tetragonal Zr6CON (#102) by DFT (r2SCAN) (remark: metallic, and in good metals electrons carry most of the heat) → K/μ 2.84, longitudinal sound velocity v_L 6.19 km s⁻¹, transverse sound velocity 3.03 km s⁻¹, average sound speed v_avg 3.40 km s⁻¹, Θ_D 399 K, minimum phonon thermal conductivity 1.1 W m-1 K-1